Simulation summary

H₂N–Si(O)–NH–Si–NH₂ dimer on a +1% strained surface | Quantum ESPRESSO (PBE, equivalent core) | N(1s) core-electron binding energy shift 0.37 eV | shift in 2p binding energy of the Si atom on the left 1.89 eV